antipolar orthorhombic Pbca ZrO2 with a silicon cation fraction of 3.12% (zero stress, one Zr31SiO64 special quasirandom structure (SQS)) was studied in DFT-r2SCAN (remark: not checked against measurements), where its smallest of the three pseudocubic lattice parameters equals 5.034 Å, its length of the middle pseudocubic axis equals 5.097 Å and its maximum pseudocubic lattice parameter equals 5.251 Å.
the P21/c monoclinic phase of HfO2 with Al dopants on 12.5% of cation sites and Ta co-dopants on 12.5% (zero stress, one Hf24Al4Ta4O64 special quasirandom structure (SQS)) was studied in DFT-r2SCAN (remark: not checked against measurements), where its smallest of the three pseudocubic lattice parameters equals 5.054 Å, its length of the middle pseudocubic axis equals 5.070 Å and its maximum pseudocubic lattice parameter equals 5.292 Å.
Within DFT-r2SCAN, antipolar orthorhombic (Pbca) ZrO2 with Sc on 6.25% of the cation sites and compensating vacancies on 1.56% of the O sites (clamped to the polar phase's (111) plane at 0% biaxial strain, in its own lowest orientation, one quasi-random Zr30Sc2O63 cell) (remark: not checked against measurements) is found to have a smallest of the three pseudocubic lattice parameters of 5.049 Å, a length of the middle pseudocubic axis of 5.118 Å and a maximum pseudocubic lattice parameter of 5.262 Å.
Within DFT-PBEsol, magnesium-doped Hf0.5Zr0.5O2 in the polar Pca2_1 phase, Mg on 3.12% of cation sites with compensating V_O on 1.56% of O sites (-1% biaxial strain relative to the polar phase's (001) plane, lowest-energy orientation for this phase, one Zr16Hf15MgO63 SQS cell) (remark: not checked against measurements) is found to have a smallest of the three pseudocubic lattice parameters of 4.983 Å, a length of the middle pseudocubic axis of 5.101 Å and a maximum pseudocubic lattice parameter of 5.181 Å.
monoclinic (P21/c) Hf0.5Zr0.5O2 with Ca on 3.12% of the cation sites and compensating vacancies on 1.56% of the O sites (clamped to the polar phase's (001) plane at +2% biaxial strain, in its own lowest orientation, one quasi-random Zr16Hf15CaO63 cell) was studied in DFT-r2SCAN (remark: not checked against measurements), where its smallest of the three pseudocubic lattice parameters equals 5.157 Å, its length of the middle pseudocubic axis equals 5.159 Å and its maximum pseudocubic lattice parameter equals 5.374 Å.
antipolar orthorhombic (Pbca) ZrO2 with Si on 12.5% of the cation sites, with the dopants filling adjacent cation planes in turn, normal to the polar phase's b axis (stress-free, Zr28Si4O64 cell) was studied in DFT-PBEsol (remark: not checked against measurements), where its smallest of the three pseudocubic lattice parameters equals 4.965 Å, its length of the middle pseudocubic axis equals 5.084 Å and its maximum pseudocubic lattice parameter equals 5.196 Å.
antipolar Pbca ZrO2 co-doped with 6.25% Y and 3.12% Ce on the cation sublattice and charge-compensated by 1.56% vacancies on the O sublattice (zero stress, one Zr29Y2CeO63 special quasirandom structure (SQS)) was studied in DFT-PBEsol, where its smallest of the three pseudocubic lattice parameters equals 5.059 Å, its length of the middle pseudocubic axis equals 5.118 Å and its maximum pseudocubic lattice parameter equals 5.264 Å.
monoclinic Hf0.5Zr0.5O2 (P21/c) (-1% biaxial strain relative to the polar phase's (001) plane, lowest-energy orientation for this phase, one Hf16Zr16O64 SQS cell) was studied in r2SCAN+rVV10 (remark: not checked against measurements), where its smallest of the three pseudocubic lattice parameters equals 4.989 Å, its length of the middle pseudocubic axis equals 5.198 Å and its maximum pseudocubic lattice parameter equals 5.301 Å.
Within DFT-PBEsol, monoclinic (P21/c) ZrO2 with uncompensated vacancies on 4.69% of the O sites (stress-free, Zr32O61 cell) (remark: not checked against measurements) is found to have a smallest of the three pseudocubic lattice parameters of 5.118 Å, a length of the middle pseudocubic axis of 5.215 Å and a maximum pseudocubic lattice parameter of 5.270 Å.
O-deficient, Er-doped monoclinic Hf0.5Zr0.5O2 (P21/c), 6.25% of cation sites holding Er and 1.56% of O sites empty for charge neutrality (-2% biaxial strain relative to the polar phase's (001) plane, lowest-energy orientation for this phase, one Hf15Zr15Er2O63 SQS cell) was studied in DFT-PBEsol (remark: not checked against measurements), where its smallest of the three pseudocubic lattice parameters equals 4.948 Å, its length of the middle pseudocubic axis equals 5.147 Å and its maximum pseudocubic lattice parameter equals 5.386 Å.
antipolar Pbca-Hf0.5Zr0.5O2 with 6.25% of the host cations replaced by yttrium and 1.56% of the oxygen sites left vacant to compensate (-2% biaxial strain relative to the polar phase's (001) plane, lowest-energy orientation for this phase, one Hf15Zr15Y2O63 SQS cell) was studied in r2SCAN+rVV10 (remark: not checked against measurements), where its smallest of the three pseudocubic lattice parameters equals 4.954 Å, its length of the middle pseudocubic axis equals 5.157 Å and its maximum pseudocubic lattice parameter equals 5.263 Å.
Within DFT-HSE06, O-deficient, Sc-doped monoclinic ZrO2 (P21/c), 6.25% of cation sites holding Sc and 1.56% of O sites empty for charge neutrality (zero stress, one Zr30Sc2O63 special quasirandom structure (SQS)) (remark: not checked against measurements) is found to have a smallest of the three pseudocubic lattice parameters of 5.154 Å, a length of the middle pseudocubic axis of 5.189 Å and a maximum pseudocubic lattice parameter of 5.318 Å.
tetragonal (P42/nmc) HfO2 co-doped with 3.12 at.% In and 3.12 at.% Nb (cation basis) (zero stress, one Hf30InNbO64 special quasirandom structure (SQS)) was studied in DFT (LDA) (remark: not checked against measurements), where its smallest of the three pseudocubic lattice parameters equals 5.005 Å, its length of the middle pseudocubic axis equals 5.006 Å and its maximum pseudocubic lattice parameter equals 5.113 Å.
monoclinic ZrO2 of space group P21/c doped with Gd at a 3.12% cation-site fraction and F at a 1.56% anion-site fraction (zero stress, one Zr31GdO63F special quasirandom structure (SQS)) was studied in DFT-PBEsol (remark: not checked against measurements), where its smallest of the three pseudocubic lattice parameters equals 5.143 Å, its length of the middle pseudocubic axis equals 5.218 Å and its maximum pseudocubic lattice parameter equals 5.308 Å.
Within DFT-PBEsol, antipolar Pbca-HfO2 with 3.12% of the host cations replaced by strontium and 1.56% of the oxygen sites left vacant to compensate (+3% biaxial strain relative to the polar phase's (111) plane, lowest-energy orientation for this phase, one Hf31SrO63 SQS cell) (remark: not checked against measurements) is found to have a smallest of the three pseudocubic lattice parameters of 5.088 Å, a length of the middle pseudocubic axis of 5.123 Å and a maximum pseudocubic lattice parameter of 5.296 Å.
tetragonal (P42/nmc) ZrO2 with V on 12.5% of the cation sites and compensating vacancies on 3.12% of the cation sites (stress-free, one quasi-random Zr27V4O64 cell) was studied in DFT-PBEsol (remark: not checked against measurements; the tetragonal cell is distorted, and is tetragonal only on average), where its smallest of the three pseudocubic lattice parameters equals 5.057 Å, its length of the middle pseudocubic axis equals 5.059 Å and its maximum pseudocubic lattice parameter equals 5.242 Å.